- Rh2O3(II)-type diiron trioxide, O-site Si (site 1 of 2), 1 in every 24 substituted: hybrid DFT (HSE06) (remark: doubtful: it includes the strain energy of another functional's geometry) substitution energy 1.11 eV
- TaZn3 [P63/mmc], Ta-site Mn (site 2 of 2), 1 in every 12 substituted: r²SCAN+rVV10 substitution energy 0.51 eV